Computed values

* GeO₄Pb (space group P2₁/c): MACE-MPA-0 (machine-learned potential) (remark: doubtful: the cell and its end members may not have kept one structure) energy of mixing from PbO2 and GeO2 in the Pa-3 structure 17.61 meV/atom
* PbGe3O8 (space group R-3): GGA-PBEsol (remark: doubtful: the cell and its end members may not have kept one structure) energy of mixing from PbO2 and GeO2 in the Pa-3 structure -20.85 meV/atom